Task: estimate the PBEsol result for the (11-20) surface plane of AuGaSeTe (R3m, rhombohedral) (4.3 Å thick film).
Answer: avg. NN distance r_NN 2.486 Å, z_max − z_min of the slab's atomic positions 3.079 Å and minimum interatomic distance 2.445 Å

Task: estimate the PBE+D3(BJ) result for Bi2TeSSe (Pm, monoclinic).
Answer: density 7.545 g/cc, avg. NN distance r_NN 2.885 Å, unit cell dimension a 7.207 Å, lattice constant b 4.174 Å, lattice parameter c 9.896 Å and angle between the a and c axes of the conventional cell 103.9 degrees

When TiO2 (rutile, P42/mnm) is measured, the electron affinity is 3.9 eV (approximate).
Task: estimate the RPBE result for the (100) surface plane of rutile TiO2 (P42/mnm, tetragonal) (6.9 Å thick film).
Answer: CBM depth below vacuum 5.5 eV

Q: What does PBEsol give for the (110) surface of MnZn (Pm-3m) (10.4 Å film)?
A: The avg. NN distance r_NN is 2.543 Å, the z_max − z_min of the slab's atomic positions is 8.577 Å and the minimum interatomic distance is 2.531 Å.

Task: estimate the r2SCAN result for a (0001) film of Li3Bi (about 8 Å thick).
Answer: valence band maximum below the vacuum level 3.2 eV

Q: What does HSE06 give for SnSi5C6 (Cm)?
A: The calculated largest spacing between adjacent energy levels near the Fermi level is 2.893 eV and the calculated electronic gap between occupied and empty levels is 2.893 eV.

Task: estimate the GFN1-xTB (tight binding) result for zinc blende Si0.5Sn0.5.
Answer: K_0 64 GPa

Measurements on ZnS (phase not stated) find an ionisation energy of 7.5 eV.
Task: estimate the PBEsol result for the (11-20) surface plane of 4H-ZnS (5.7 Å thick film).
Answer: valence band maximum below the vacuum level 6.2 eV

Q: What does PBE give for a neutral Zn vacancy in Zn2SiO4 (I-42d) (28-atom cell)?
A: The average outward breathing displacement of the defect's nearest neighbours is 0.116 Å and the maximum displacement of a host atom from its unrelaxed position is 0.125 Å.

Q: What does PBEsol give for the (110) surface plane of Mn2NiZn (P4/mmm, tetragonal) (4.1 Å thick film)?
A: The DOS within ~0.2 eV of E_F is 0.627 states/eV per atom, the near-E_F spin polarization is -25.15 % and the maximum atom-resolved spin moment is 4.075 Bohr magnetons.

Q: What does PBEsol give for the (100) surface plane of W2Ga5 (P4/mbm, tetragonal) (9.1 Å thick film)?
A: The electron work function is 4.5 eV.

Q: What does HSE06@PBE give for the (010) surface of In3AlGaP5 (Cm) (8.1 Å film)?
A: The CBM depth below vacuum is 3.8 eV.

Q: What does PBEsol give for the (001) surface plane of monoclinic wolframite ScNbO4 (7.6 Å thick film)?
A: The surface energy γ is 1.4 J/m2.

Task: estimate the PET-OMAD-S (machine-learned potential) result for Cu2Au7Zn3 (P-62m, hexagonal).
Answer: atomic volume 15 Å³ per atom

Task: estimate the PBEsol result for a substitutional gallium impurity at the tin site in ordered Sn0.5Ge0.5 (F-43m, cubic) (on 1 of 16 sublattice sites).
Answer: substitution energy 0.0 eV

Task: estimate the PBE0 result for the (001) surface of Ca2VN3 (C2/c) (17.2 Å film).
Answer: calculated energy gap 3.4 eV

Task: estimate the vdW-DF-cx result for ordered W0.5Mo0.5 (Cmmm, orthorhombic) (remark: doubtful: it includes the strain energy of another functional's geometry).
Answer: enthalpy of formation 0.0 eV per atom

Task: estimate the PBE result for a substitutional oxygen impurity at the nitrogen site (site 1 of 8) in Ge5HfN8 (Pm, monoclinic) (on 1 of 16 sublattice sites).
Answer: substitution energy -1.2 eV

Q: What does PBE0 give for ordered Cs0.5Rb0.5H (P4/mmm, tetragonal)?
A: The calculated energy gap is 3.3 eV.

Q: What does AM05 give for a substitutional iron impurity at the nickel site in CoNiSi4 (P4/mmm, tetragonal) (on 1 of 4 sublattice sites) (remark: doubtful: it includes the strain energy of another functional's geometry)?
A: The substitution energy is 0.2 eV.

Q: What does PBE give for Mg3Li2Au (P-3m1, trigonal) (remark: doubtful: it includes the strain energy of another functional's geometry)?
A: The enthalpy of formation is -0.3 eV per atom.

Task: estimate the r2SCAN result for the (11-20) surface plane of HgZnSSe (P3m1, trigonal) (4.1 Å thick film).
Answer: calculated minimum vertical band gap 2.423 eV

Q: What does PBE give for the (010) surface plane of ordered Hf0.5Zr0.5O2 (P21/m, monoclinic) (5.4 Å thick film)?
A: The avg. NN distance r_NN is 2.017 Å, the z_max − z_min of the slab's atomic positions is 5.090 Å and the minimum interatomic distance is 1.935 Å.

Task: estimate the SevenNet-0 (machine-learned potential) result for Mn3CoPt2Ni2 (C2/m) (remark: doubtful: it relaxed to a cell whose proportions differ from the given one's by over 8%).
Answer: atomic volume 13 Å³ per atom